O interstitial near the SiO2/Si(001) interface (model 2), 0.1 Å into the Si from interface 1, bonded to 2 Si at charge 0 by DFT-r2SCAN (remark: one site in one model; shallow levels aren't counted) → equilibrium charge state for any Fermi level position in the Si gap 0.00 e
S-substituted two-Si-backed N dangling bond in the interface region of Si3N4 on Si(001), within non-crystalline Si3N4, 4.1 Å from interface no. 2 by HISS (remark: one site in one model; shallow levels aren't counted) → equilibrium charge state for any Fermi level position in the Si gap 0.00 e
P_Si in the vicinity of the Si4O5N2/Si(001) interface, mixed N/O coordination (1 N, 3 O), 1.6 Å inside a-Si4O5N2 from interface 2 by HISS (remark: one site in one model; shallow levels aren't counted) → equilibrium charge state for any Fermi level position in the Si gap 1 e
interstitial O near the interfaces of the Si(110)/SiO2/HfO2 stack, 2.3 Å into the amorphous HfO2 from interface 3, the second interface of SiO2 with HfO2, bonded to 3 Hf + 1 O at charge 0, bonded to 2 Hf at charge -2 by DFT-HSE06 (remark: one site in one model; shallow levels aren't counted) → equilibrium charge state for any Fermi level position in the Si gap -2 e